Task: estimate the r2SCAN+rVV10 result for Al5S8 in F-43m, cubic.
Answer: B0 74 GPa

Task: estimate the DFT (r2SCAN) result for GeSc4Se3 in C2/m, monoclinic.
Answer: B0 83 GPa

Q: What does r2SCAN+rVV10 give for CaGa3LaOS6 in P21, monoclinic?
A: The B0 is 65 GPa.

Q: What does r2SCAN+rVV10 give for ScTaGe in P4/nmm?
A: The B0 is 130 GPa.

Q: What does DFT (r2SCAN) give for Cu2S3SiTeZn in Cm, monoclinic?
A: The B0 is 76 GPa.

Q: What does r2SCAN+rVV10 give for Er7Ni2Te2 in Imm2, orthorhombic?
A: The B0 is 69 GPa.

Q: What does r2SCAN+rVV10 give for CaCdSSe in P3m1, trigonal?
A: The B0 is 42 GPa.

Task: estimate the r2SCAN+rVV10 result for Hf2NbTe2 in I4/mmm, tetragonal.
Answer: B0 59 GPa